PBEsol at r2SCAN's lattice run on rhombohedral AlLaO3, N–Si complex (N_O–Si_Al), defect charge 0, C1 point symmetry finished: bond length r(N–Si) in the defect centre = 1.790 Å